With optPBE-vdW, we obtain for Ba₂GeZn₇ (P4̄m2) (in the unit cell of Ba₂Zn₇Cd) a D(E) averaged from about 0.2 eV below to about 0.2 eV above EF of 0.707 states/eV per atom.

With HSE06, we obtain for Al₄Co₃Pt (P4/mmm) (uniaxial strain ε = +1.5% along [110]) a D(E) averaged from about 0.2 eV below to about 0.2 eV above EF of 0.135 states/eV per atom.

Calculations on Sc2MnCuGe4 (Amm2) with r2SCAN yield a D(E) averaged from about 0.2 eV below to about 0.2 eV above EF of 0.382 states/eV per atom, a spin polarization P close to the Fermi level of -2.24 % and a largest on-site spin moment of 2.583 μB.

Calculations on AsCoPt (P4/nmm) with SCAN yield a D(E) averaged from about 0.2 eV below to about 0.2 eV above EF of 0.264 states/eV per atom.

With BEEF-vdW, we obtain for B₂Ru₃Y (P6/mmm) a D(E) averaged from about 0.2 eV below to about 0.2 eV above EF of 0.653 states/eV per atom.

With TM, we obtain for CuGa₃NiPdY₃ (P6̄) a D(E) averaged from about 0.2 eV below to about 0.2 eV above EF of 0.720 states/eV per atom.

With r2SCAN, we obtain for Ca₃Mg (Cmcm) (uniaxial strain ε = +0.75% along [001]) a D(E) averaged from about 0.2 eV below to about 0.2 eV above EF of 1.111 states/eV per atom and a σ (uniaxial, tension positive) of 0.108 GPa.

With r2SCAN+rVV10, we obtain for Hf3CoO (Cmcm) a D(E) averaged from about 0.2 eV below to about 0.2 eV above EF of 0.455 states/eV per atom.

With LDA, we obtain for Ge₉Pb (I4̄m2) (+1% isotropic strain within the (100) plane) a D(E) averaged from about 0.2 eV below to about 0.2 eV above EF of 0.096 states/eV per atom.

Calculations on FeNiSb (P6̄2m) with TPSS (remark: not the ground state) yield a D(E) averaged from about 0.2 eV below to about 0.2 eV above EF of 0.704 states/eV per atom, a spin polarization P close to the Fermi level of -50.97 % and a largest on-site spin moment of 2.256 μB.

Calculations on CuSi2 (Fm-3m) with r2SCAN yield a D(E) averaged from about 0.2 eV below to about 0.2 eV above EF of 0.335 states/eV per atom and a Fermi velocity averaged over the Fermi surface of 11.35 10⁵ m/s.

Calculations on B₂BaO₆Sc (R3̄) (uniaxial strain ε = +2% along [11̄00]) with LDA yield a D(E) averaged from about 0.2 eV below to about 0.2 eV above EF of 0.491 states/eV per atom.

With PBEsol, we obtain for RuFeNi4 (Pmmm) a D(E) averaged from about 0.2 eV below to about 0.2 eV above EF of 1.055 states/eV per atom, a spin polarization P close to the Fermi level of -0.45 %, a largest on-site spin moment of 2.696 μB and a μ_orb of the most magnetic element of 0.057 μB.

Calculations on CNb₂Sb MAX phase (P6₃/mmc) with OFR2 yield a D(E) averaged from about 0.2 eV below to about 0.2 eV above EF of 0.536 states/eV per atom.

With WC, we obtain for AuP₂Si₄ (C2/m) a D(E) averaged from about 0.2 eV below to about 0.2 eV above EF of 0.284 states/eV per atom.

Calculations on Hf2Ir3Ni4 (C2/m) with r2SCAN yield a D(E) averaged from about 0.2 eV below to about 0.2 eV above EF of 0.863 states/eV per atom.

With PBEsol, we obtain for HfMgRh₄Zn₂ (P4/mmm) a D(E) averaged from about 0.2 eV below to about 0.2 eV above EF of 0.351 states/eV per atom.

With r2SCAN, we obtain for Co₂IrNb (Amm2) (uniaxial strain ε = +1% along [010]) a D(E) averaged from about 0.2 eV below to about 0.2 eV above EF of 0.757 states/eV per atom, an energy relative to the unstrained structure of 1.431 meV/atom and a σ (uniaxial, tension positive) of 3.666 GPa.

With TASK, we obtain for F₆HfNb (Fm3̄m) (remark: doubtful: a missing or small moment may come from starting with too little spin, or none) a D(E) averaged from about 0.2 eV below to about 0.2 eV above EF of 1.438 states/eV per atom.

Calculations on CuSc₃ (Cmcm) with AM05 yield a D(E) averaged from about 0.2 eV below to about 0.2 eV above EF of 1.568 states/eV per atom.

With MN12-SX, we obtain for AlPt₃ (Pm3̄m) (+0.8% isotropic strain within the (110) plane) a D(E) averaged from about 0.2 eV below to about 0.2 eV above EF of 0.499 states/eV per atom and a Fermi velocity averaged over the Fermi surface of 5.249 10⁵ m/s.

Calculations on cubic NSc (+1.5% isotropic strain within the (110) plane) with TPSS yield a D(E) averaged from about 0.2 eV below to about 0.2 eV above EF of 0.020 states/eV per atom.

Calculations on ordered Ba₃Mg₀.₅Hg₀.₅ (I4/mmm) with LDA yield a D(E) averaged from about 0.2 eV below to about 0.2 eV above EF of 1.344 states/eV per atom.

With WC, we obtain for GeInPd₆ (I4/mmm) (in the unit cell of Au₆InGe) a D(E) averaged from about 0.2 eV below to about 0.2 eV above EF of 0.706 states/eV per atom.

Calculations on NNb₂ (I4₁/amd) with r2SCAN yield a D(E) averaged from about 0.2 eV below to about 0.2 eV above EF of 0.448 states/eV per atom.

With r2SCAN, we obtain for Ca₂Se₃Y (P3̄m1) a D(E) averaged from about 0.2 eV below to about 0.2 eV above EF of 0.239 states/eV per atom, a Hill-averaged shear modulus GH of 40.68 GPa, a Hill-averaged Young's modulus of 99.94 GPa, an elastic stiffness c11 of 112.9 GPa, an elastic stiffness c12 of 30.15 GPa and an elastic stiffness c13 of 40.68 GPa.

With PBEsol, we obtain for AlFe₂S₂ (I4/mmm) a D(E) averaged from about 0.2 eV below to about 0.2 eV above EF of 0.297 states/eV per atom.

Calculations on Al₃Co₄Zn (P4/mmm) with PBEsol yield a D(E) averaged from about 0.2 eV below to about 0.2 eV above EF of 0.324 states/eV per atom, a Hill-averaged shear modulus GH of 120.9 GPa, a Hill-averaged Young's modulus of 299.9 GPa, an elastic stiffness c11 of 310.5 GPa, an elastic stiffness c12 of 133.2 GPa and an elastic stiffness c13 of 135.2 GPa.

Calculations on CoFePd₂ (Imm2) with r2SCAN (remark: doubtful: it relaxed to a cell whose proportions differ from the given one's by over 8%) yield a D(E) averaged from about 0.2 eV below to about 0.2 eV above EF of 0.662 states/eV per atom, a Fermi velocity averaged over the Fermi surface of 3.222 10⁵ m/s, a spin polarization P close to the Fermi level of -65.51 %, a largest on-site spin moment of 3.320 μB and a μ_orb of the most magnetic element of 0.048 μB.

With r2SCAN-L, we obtain for SrCo3O4 (Cmmm) a D(E) averaged from about 0.2 eV below to about 0.2 eV above EF of 0.775 states/eV per atom, a spin polarization P close to the Fermi level of -99.54 % and a largest on-site spin moment of 2.212 μB.

Calculations on CoNi2Ge4 (C2/m) with optPBE-vdW yield a D(E) averaged from about 0.2 eV below to about 0.2 eV above EF of 0.381 states/eV per atom.

With HSE06, we obtain for Al₆CrTi (P4/mmm) a D(E) averaged from about 0.2 eV below to about 0.2 eV above EF of 0.277 states/eV per atom, a spin polarization P close to the Fermi level of -33.25 % and a largest on-site spin moment of 3.184 μB.